HfNi2Pt in P4/mmm, (100) surface, ending in HfNi over NiPt by r²SCAN -> vacuum work function 4.3 eV
scandium hafnium zirconium nitride (ScHf2Zr3N6) in C2/m, (131) facet, ScHf2Zr3N6-terminated, with ScHf2Zr3N6 beneath by r²SCAN -> vacuum work function 2.0 eV
La-Mg-In compound La12MgIn3 in P4/mmm, (114) facet, La12MgIn3-terminated, with La12MgIn3 beneath by r²SCAN -> vacuum work function 3.1 eV
La-Rh-Sn compound LaRh2Sn4 in Pnma, (001) facet, Sn-terminated, with Rh (out of RhSn), a half-occupied layer of La, Sn (out of RhSn), Sn, Sn and 2 Rh beneath by r²SCAN -> vacuum work function 4.0 eV
Ge2Te3(10-10) surface in P-31m, terminated by 2 Te, with Ge beneath by r2SCAN+rVV10 -> vacuum work function 4.7 eV
Zr-Zn-In compound Zr3ZnIn2 in P4/mmm, (001) facet, Zr-terminated, with Zn beneath by r²SCAN -> vacuum work function 4.0 eV
VSrOSe2(001) surface in C2/m, SrSe-terminated, with O beneath by r²SCAN -> vacuum work function 3.8 eV
lanthanum manganese carbide (La11Mn3C18) in R-3, (11-20) facet, terminated by a half-occupied layer of La, with 3 C beneath by r²SCAN -> vacuum work function 2.4 eV
Y-Ru-Sn compound YRu4Sn6 in I-42m, (101) facet, terminated by a half-occupied layer of Sn, with YSn beneath by r²SCAN -> vacuum work function 3.9 eV
yttrium nickel boride (YNi4B) in P6/mmm, (10-10) facet, NiB-terminated, with 4 Ni beneath by r²SCAN -> vacuum work function 5.2 eV
Co2TiGe in Fm-3m, (110) surface, ending in Co2TiGe over Co2TiGe by r²SCAN -> vacuum work function 4.4 eV
Y-Mg-Pd compound Y5Mg4Pd in P4/mmm, (100) facet, terminated by 5 Y, with Mg4Pd beneath by r²SCAN -> vacuum work function 3.0 eV
Co2Si3 in P-4c2, (001) surface, ending in half a plane of CoSi2 over Co by r²SCAN -> vacuum work function 4.7 eV
Ba2NiIrIn4 in Amm2, (010) surface, ending in Ba2NiIrIn4 over Ba2NiIrIn4 by r²SCAN -> vacuum work function 3.5 eV
CrPd5As in P4/mmm, (101) surface, ending in Pd over Pd and CrAs by r²SCAN -> vacuum work function 4.6 eV
niobium iridium indium antimonide (Nb2Ir2InSb) in I-42d, (101) facet, terminated by a half-occupied layer of Ir, with NbSb beneath by r²SCAN -> vacuum work function 4.2 eV